- MnAu2Ga (Fm-3m), (110) surface, 4.5 Å film: optPBE-vdW (remark: doubtful: it includes the strain energy of another functional's geometry) E_surf 0.78 J/m2
- AgInSe2 (R-3m), Ga substitutional on In, 1-in-7 replacement: HSE06 mean density of states in a window of roughly ±0.4 eV centred on EF 0.167 states/eV per atom
- Ta6W5Co (Immm): WC mean density of states in a window of roughly ±0.4 eV centred on EF 0.660 states/eV per atom
- BaNbP2O8 (C2/m), S substitutional on O (site 2 of 3), 1-in-24 replacement: SCAN+rVV10 (remark: doubtful: the average over energy may be far from the value at the Fermi level itself, and can even change the other way) mean density of states in a window of roughly ±0.4 eV centred on EF 0.442 states/eV per atom
- D022 VAl3 (I4/mmm), Zn substituting for V, 1 in 9: PET-OMAD-S (machine-learned potential) substitution energy E_sub 1.57 eV
- Fr2KYBr6 (Fm-3m): SG4 (remark: doubtful) hole effective mass mh* harmonically averaged over directions 1.946 m₀
- Ni3Si4 (C2/m): GAM calculated band gap Eg 0.00 eV
- VRh2 (Pnma), (001) surface, 15.3 Å film: r2SCAN E_surf 2.41 J/m2
- Y3IrCuNiAl3 (P-6): LDA (remark: doubtful: it includes the strain energy of another functional's geometry) ΔH_mix relative to Y3IrNi2Al3 (P-62m) and Y3IrCu2Al3 (P-62m) -3.726 meV atom⁻¹
- NiFe, slab cut parallel to the (110) plane, t_film ≈ 10 Å, surface ∥ parent {110}_cubic, outermost Fe → Co: r2SCAN mean density of states in a window of roughly ±0.2 eV centred on EF 0.735 states/eV per atom, degree of spin polarisation around EF -67.14 %, maximum local spin moment 3.037 Bohr magnetons
- NaHgF3 (R3c), neutral vacancy on the Na sublattice, 40-atom cell, chemical potentials of the pure elements: HSE06 (remark: doubtful: it includes the strain energy of another functional's geometry) E_form 6.61 eV
- Nb3S4 (P63/m), Zr substituting for Nb, 1 in 12: PET-OMat-S (machine-learned potential) substitution energy E_sub -0.98 eV